Simulation summary

ωB97X-D3(BJ) gives an intermediate minimum on the potential energy surface for the gas-phase ligand exchange Co(CH2CHCH2)(CO)3 + Al(C2H5)3 → Co(C2H5)(CO)3 + Al(CH2CHCH2)(C2H5)2 (singlet state, old and new bonds both present) a Co–C distance (bond broken in the reaction) of 2.03 angstrom, a Mayer bond order for the cobalt–carbon bond that undergoes cleavage in the reaction of 0.93, an Al–C distance (bond broken in the reaction) of 2.00 angstrom, a Mayer bond order for the aluminum–carbon bond that undergoes cleavage in the reaction of 0.89, a Co-C internuclear distance for the bond formed in going from reactants to products of 2.45 angstrom and a Mayer bond order (MBO) of the Co–C bond created during the reaction of 0.21.
ωB97X-D3(BJ) gives the gas-phase ligand exchange CoCl2 + Zn(C2H5)2 → Co(C2H5)Cl + Zn(C2H5)Cl a d(Co–C) of the new bond in the first product of 1.95 angstrom, a Mayer bond order of the new Co-C bond in the first product of 1.02, a net atomic charge of Co in the first product by Hirshfeld partitioning of 0.49 e, a newly formed Zn–Cl bond distance in product 2 of 2.11 angstrom, a MBO(Zn–Cl) for the new bond in the second product of 1.02 and a Hirshfeld atomic charge of Zn in the second reaction product of 0.50 e.
ωB97X-D3(BJ) gives the transition state of the gas-phase reaction CoCp2 + Si(OH)3(Si(OH)3) → Co(Si(OH)3)Cp + Si(OH)3(cyclo[CHCHCHCHCH]) (doublet path, step 1 of 2; second reactant: a molecular model of an oxygen vacancy, which is an Si-Si bond; surface modeled: silica) (remark: another of the model's groups binds in the highest saddle, which may lie too low) a Co–C distance (bond broken in the reaction) of 2.11 angstrom, a Mayer bond order for the cobalt–carbon bond that undergoes cleavage in the reaction of 2.24, a length of the Si-Si bond cleaved in the reaction of 2.43 angstrom, a Mayer bond order of the Si-Si bond cleaved in the reaction of 0.61, a Co-Si internuclear distance for the bond formed in going from reactants to products of 2.46 angstrom and a Mayer bond order (MBO) of the Co–Si bond created during the reaction of 0.33.